First-principles data

According to r2SCAN, the recoil ejection of OH from the surface of rearranged form of bare monoclinic HfO2(001), then modified (added HCl: 0.9 per nm²) (whole OH group kicked along the outward surface normal, 2 O–Hf bonds to the surface, group's O atom 0.94 Å below the topmost atom, 1.06 nm² cell, 0 K) (remark: not checked against measurements) has an energy required to fully detach neutral OH without re-optimisation of either fragment of 6.33 eV.